Calculated properties

Calculations on Se on O's site in alpha-quartz SiO2 (space group P3221) (net spin 2 μB at charge +2 and 1 μB at charge +1, in a metastable form at charge +1) with DFT-r2SCAN (remark: the spin is unsure; such values missed their lab check) yield a structural relaxation energy of the q = +2 state from the atomic positions of the q = +1 state of 0.97 eV, a Huang–Rhys factor in charge state +2, starting from the geometry of charge state +1 of 28, an effective vibrational quantum ħΩ at charge +2 along the generalized coordinate Q between charge states +2 and +1 of 25 meV, a structural relaxation energy of the q = +1 state from the atomic positions of the q = +2 state of 1.03 eV, a Huang–Rhys factor in charge state +1, starting from the geometry of charge state +2 of 31 and an effective vibrational quantum ħΩ at charge +1 along the generalized coordinate Q between charge states +2 and +1 of 25 meV. With r2SCAN-D4/SMD//B3LYP-D4, we obtain for the aqueous cleavage of the Ge-O bond of Ge(GeH3)3-OH (a cluster model of germanium) by HF2⁻ (3 further explicit waters, etchant at 1 mol/L, associative path) (remark: this method missed its lab check) a Gibbs energy change ΔG for forming the prereaction complex from the separated reactants at 25 °C of 13.6 kJ mol⁻¹, a relative Gibbs free energy of TS1 (Ge-F bond forming and 2 H transfers, 25 °C, separated reactants set to zero) of 46.7 kJ mol⁻¹, a Gibbs energy change from the separated reactants to the first intermediate (adduct) at 25 °C of 25.4 kJ mol⁻¹, a Gibbs energy ΔG of transition state 2 (transfer of hydrogen) relative to the infinitely separated reactants at 25 °C of 42.5 kJ mol⁻¹, a Gibbs free energy of the second intermediate (adduct) relative to the separated reactants at 25 °C of 39.2 kJ mol⁻¹ and a Gibbs free energy of the third transition state (Ge–O cleavage with 2 H transfers) relative to the separated reactants at 25 °C of 46.2 kJ mol⁻¹. Calculations on In interstitial migration in Cu2O (cuprous oxide) (space group Pn-3m) (path: the lowest for long-range travel, charge +1) with DFT-HSE06 (remark: a rival form or path lies close; not checked against measurements) yield a lowest principal value of the migration dipole tensor, P_saddle − ⟨P_ground⟩ with the ground state averaged over its orientations (positive when it dilates the lattice) of -9.2 eV, a ΔP_2 (ΔP_1 ≤ ΔP_2 ≤ ΔP_3), principal values of the saddle-point elastic dipole minus the orientation-averaged ground-state dipole, positive = expansive of -8.9 eV and a maximum eigenvalue of the elastic dipole difference P_saddle − ⟨P_gs⟩, with ⟨ ⟩ the average over orientations (positive = expansive) of -3.1 eV. Calculations on a vacancy–C defect pair (V_{O}–C_{O}) in ordered Hf0.5Zr0.5O2 (space group Pc) (polar orthorhombic phase, Hf and Zr in alternate (001) planes, charge +3, spin 1/2, on the O site with 1 Hf and 2 Zr at a mean 2.11 Å and the O site with 2 Hf and 1 Zr at a mean 2.11 Å, about C1 symmetry, nucleus: O with 2 Hf at 2.13 to 2.28 Å and 2 Zr at 2.16 to 2.22 Å, 2.69 Å from the atom with the most spin) with DFT-HSE06 yield a spin-up minus spin-down p occupation in the atom's PAW sphere of 0.025 electrons. Calculations on CH2NH(ads) → CH2(ads) + NH(ads) on C49-TiSi2(021) (Si termination, a < c < b) with r2SCAN+rVV10//rev-vdW-DF2 (remark: the same calculation in rev-vdW-DF2 missed its lab check) yield an apparent activation energy relative to the gas-phase reactant of -1.27 eV. Calculations on an interstitial Si atom (Si_{i}) in greenockite (cadmium sulfide) with DFT-HSE06 (remark: a further charge may be stable; a lower state may be missing; this method missed its lab check) yield a lowest charge state that is stable of 0.00 e. Calculations on the molybdenum film growth reaction MoI4(g) + 2 CH3OH(g) → Mo(s) + 2 HCHO(g) + 4 HI(g) with rev-vdW-DF2 (remark: this method missed its lab check, putting depositions too far uphill) yield a ΔE_rxn (electronic) of 3.27 eV, a ΔG_rxn (200 °C, each gas at 1 bar) of 0.82 eV, a ΔG_rxn (300 °C, each gas at 1 bar) of 0.44 eV and a ΔG_rxn (400 °C, each gas at 1 bar) of 0.06 eV. Calculations on a substitutional fluorine impurity (F_O) in an amorphous oxide of Ga and Zn in the atomic ratio 5:1 (in place of an O atom that had three Ga nearest neighbors at 1.85, 1.85 and 1.89 Å) with DD-PBE0 (remark: a learned potential made the glass; not checked against measurements; one site in one model; a lower form of another sort isn't counted) yield an O vacancy filling energy relative to ½F2 (q = 0 empty, q = +1 filled, E_F at the CBM, negative if exothermic) of -2.48 eV and an O vacancy filling energy relative to ½F2 (q = +2 empty, q = +1 filled, E_F at the CBM, negative if exothermic) of -3.83 eV. Calculations on the elementary step Al(CH3)2* → Al(CH3)* + CH3* on RhAl(110) with mixed Al/Rh termination with RPBE//rev-vdW-DF2 (remark: this method puts whole depositions too far uphill) yield an energy of reaction with all species adsorbed separately of -0.24 eV. Calculations on the Fe–W pair (neutral atoms, isolated) (zero of energy at infinitely separated atoms, lowest electronic state obtained) with scalar-relativistic Hartree-Fock (remark: not checked against measurements; lacks spin-orbit coupling, which matters here) yield an interatomic potential at 1.6 Å of 11.54 eV, an interatomic potential at 1.8 Å of 6.047 eV and an interatomic potential at 2 Å of 3.073 eV. With rev-vdW-DF2//r2SCAN+rVV10, we obtain for an inhibitor layer of chlorotrimethylsilane (bound by SiMe3Cl → SiC3H8Cl* + ½ H2) on Ru (0001), bare (supercell area of 1.57 nm²) (remark: r2SCAN+rVV10 missed its lab check on layers' densities and losses; a denser layer of further products may form; a molecule has in effect broken; another form might fill its gaps) a reaction energy per added molecule from 0.6 to 1.9 per nm² of -1.09 eV. Calculations on gaseous SbCl2(NHMe)⁻ (doublet, anion of: dichloro(methylamido)antimony) with ωB97X-D3(BJ) yield a ZPVE of 1.518 eV.